## CaIrNiP2 (calcium iridium nickel phosphide) [I-4m2, #119]
PET-OMat-S (machine-learned potential) results
average volume per atom: 15 Å³ per atom

## W2Fe3Si [P63/mmc]
r2SCAN results
density of states N(E) averaged over approximately EF ± 0.4 eV: 0.479 states/eV per atom
near-EF spin polarization: 11.25 %
largest on-site spin moment: 2.549 Bohr magnetons

## Mg3Y3RhCuZn [P3, #143], Va_Y^{0}, 27-atom cell, from the pure elements
optB88-vdW results
remark: doubtful: it includes the strain energy of another functional's geometry
E_form: 2.7 eV

## BaScAuSe3 (barium scandium gold selenide) [P2_1/m, #11], Au_Se^{0} (next to 3 Au, 2 Ba and 1 Sc), 24-atom cell, from the pure elements
PBEsol results
E_form: 1.9 eV

## UNI [P4/nmm, #129], 2D sheet, 2 layers
HSE06+D3(BJ) results
remark: doubtful
electron affinity: 3.8 eV

## V-W compound VW3 [Immm, #71]
HSE06 results
remark: doubtful: the average over energy may be far from the value at the Fermi level itself, and can even change the other way
density of states N(E) averaged over approximately EF ± 0.4 eV: 0.351 states/eV per atom

## alpha-NbPd3
rev-vdW-DF2 results
density of states N(E) averaged over approximately EF ± 0.4 eV: 0.519 states/eV per atom

## Zn2MnNbO6 (zinc manganese niobium oxide) [P1, #1]
r2SCAN results
transverse wave speed cT in a polycrystalline solid: 3.573 km s⁻¹
θD from elastic constants: 539.8 K